First-principles data

## Mo at a (11-22)[1-100] STGB in hcp Ru, substituting for Ru, 1.06 solute atoms per nm²
PBEsol + Landauer transport results
remark: the same calculation in r2SCAN missed its lab check on pure metals' clean boundaries; may not be converged
ΔRA relative to the clean boundary: 0.031 fΩ m²
areal resistance: 0.425 fΩ m²
R̄: 41.5 %
Landauer conductance per unit area: 0.9778 ×10¹⁵ S/m²

## Al substituting for Ni at the Σ3 (112)[1-10] symmetric tilt grain boundary in CsCl-type NiAl, 2.49 solute atoms per nm²
LAK + Landauer transport results
remark: the same calculation in r2SCAN missed its lab check on pure metals' clean boundaries; may not be converged
ΔRA relative to the clean boundary: 0.069 fΩ m²
areal resistance: 0.375 fΩ m²
R̄: 28.2 %
Landauer conductance per unit area: 0.7512 ×10¹⁵ S/m²

## bcc Mo Σ17(530)/[001] symmetric tilt GB with O solute atoms, interstitial, 1.15 solute atoms per nm²
LAK + Landauer transport results
remark: the same calculation in r2SCAN missed its lab check on pure metals' clean boundaries; may not be converged
ΔRA relative to the clean boundary: -0.010 fΩ m²
areal resistance: 0.926 fΩ m²
R̄: 51.7 %
Landauer conductance per unit area: 0.5580 ×10¹⁵ S/m²

## Cu substituting for Ru at the Σ3 (111)[1-10] symmetric tilt grain boundary in CsCl-type RuAl, 6.49 solute atoms per nm²
r2SCAN + Landauer transport results
remark: this method missed its lab check on pure metals' clean boundaries; the solute hardly binds there; the solute's site lies off the boundary plane; may not be converged
ΔRA relative to the clean boundary: -0.31 fΩ m²
areal resistance: 1.19 fΩ m²
R̄: 62.3 %
Landauer conductance per unit area: 0.5230 ×10¹⁵ S/m²

## B at the coherent twin boundary of a Σ3 (111)[1-10] symmetric tilt bicrystal of fcc Cu, interstitial, 3.01 solute atoms per nm²
r2SCAN + Landauer transport results
remark: this method missed its lab check on pure metals' clean boundaries; the solute hardly binds there; the solute's site lies off the boundary plane; may not be converged
ΔRA relative to the clean boundary: 0.191 fΩ m²
areal resistance: 0.216 fΩ m²
R̄: 19.4 %
Landauer conductance per unit area: 0.8988 ×10¹⁵ S/m²

## O at the Σ5 (210)[001] symmetric tilt grain boundary of Ir (fcc), interstitial, 1.21 solute atoms per nm²
PBEsol + Landauer transport results
remark: the same calculation in r2SCAN missed its lab check on pure metals' clean boundaries; may not be converged
ΔRA relative to the clean boundary: 0.066 fΩ m²
areal resistance: 0.516 fΩ m²
R̄: 51.6 %
Landauer conductance per unit area: 0.9992 ×10¹⁵ S/m²

## F at the Σ5 (210)[001] symmetric tilt grain boundary of Rh (fcc), interstitial, 1.24 solute atoms per nm²
r2SCAN + Landauer transport results
remark: this method missed its lab check on pure metals' clean boundaries; may not be converged
ΔRA relative to the clean boundary: 0.037 fΩ m²
areal resistance: 0.347 fΩ m²
R̄: 44.9 %
Landauer conductance per unit area: 1.296 ×10¹⁵ S/m²

## NiSi (MnP-type) (011) twin GB with H interstitials, 1.51 solute atoms per nm²
LAK + Landauer transport results
remark: the same calculation in r2SCAN missed its lab check on pure metals' clean boundaries; may not be converged
ΔRA relative to the clean boundary: -0.010 fΩ m²
areal resistance: 1.88 fΩ m²
R̄: 51.2 %
Landauer conductance per unit area: 0.2729 ×10¹⁵ S/m²